Simulation summary

| Crystal | Symmetry | System | Method | Energy of formation [eV] |
|---|---|---|---|---|
| trigonal Hf₂ZrS₄Se₂ | P3m1, trigonal | neutral Hf interstitial, relative to the pure elements, supercell of 36 atoms | r²SCAN+D3(BJ) | -1.61 |